NbSi₂P₄ (R3m, No. 160) by r²SCAN+D4 -> volume 19.3 Å³/atom
W₂TiO₆F₃ (P3m1, No. 156), wavelength: 555, thickness: 200 by GGA-PBEsol -> redness a* 10, yellowness b* -5, chroma C* 11, share of sunlight that a flat surface absorbs 72 %, transmittance of daylight through a film 200 nm thick 19 %, width of the hyperbolic range of photon energy 0.30 eV
Rb₄CsGeAs₃ (Pnma, No. 62), temperature: 300 by r²SCAN -> lattice thermal conductivity along c at 300 K by the Boltzmann equation in r2SCAN 0.36 W/(m K)
TaRuSb (F-43m) by r²SCAN -> formation energy -0.47 eV/atom
Al₄Zr₅ (P6₃/mcm, No. 193), (101̄2)-oriented surface by r²SCAN (remark: perhaps lowered by a distortion) -> surface energy 1.83 J/m2
Bi₂Pb₂Pd (P4/nmm, No. 129) by GGA-PBEsol -> logarithmic mean energy of the phonons that couple, with spin-orbit coupling 5.0 meV, London penetration depth without defects, with spin-orbit coupling 58 nm, coherence length without defects, with spin-orbit coupling 68 nm, spread of the superconducting gap over the Fermi surface, with spin-orbit coupling 17 %, product of λ and the phonons' mean square energy, with spin-orbit coupling 50 meV²
GaIr₂Sc (Fm3̄m, No. 225) by r²SCAN+rVV10 -> formation energy -0.87 eV/atom
cubic SnO₂ (Pa3̄, No. 205), temperature: 300, mass of: O, mass: 4.0 by Boltzmann equation in the hybrid HSE06, with O's mass set to 4 -> mean lattice thermal conductivity at 300 K by the Boltzmann equation in HSE06, with one element's mass changed 39.14 W/(m K), lattice thermal conductivity in its best direction at 300 K by the Boltzmann equation in HSE06, with one element's mass changed 39.14 W/(m K), lattice thermal conductivity in its worst direction at 300 K by the Boltzmann equation in HSE06, with one element's mass changed 39.14 W/(m K), ratio of the best direction's lattice thermal conductivity to the worst's at 300 K by the Boltzmann equation in HSE06, with one element's mass changed 1.00, mean lattice thermal conductivity with one isotope of each element at 300 K by the Boltzmann equation in HSE06, with one element's mass changed 43.45 W/(m K), mean width of the phonons, as a share of their frequency, at 300 K by the Boltzmann equation in HSE06, with one element's mass changed 0.63 %